Calculated properties

With r²SCAN, we obtain for a Si vacancy near the interface of SiO2 on Si(110) (4.7 Å into the Si from interface 1, at a site bonded to 4 Si) (remark: one site in one model; shallow levels aren't counted) a stable charge with the Fermi level at the VBM of Si of 0.00 e and a stable charge with the Fermi level at the CBM of Si of -1 e.